Simulation summary

r2SCAN+U shifted to the HSE06 gap predicts that Mn4(PO4)3 (P-1) has a static refractive index n(0) of 1.77, an ion-clamped dielectric constant of 3.15, a refractive index at 589 nm of 1.86, an optical birefringence (λ → ∞) of 0.196, a birefringence at a wavelength of 589 nm of 0.705 and an absorption threshold for vertical transitions at α = 1 μm⁻¹ of 2.00 eV.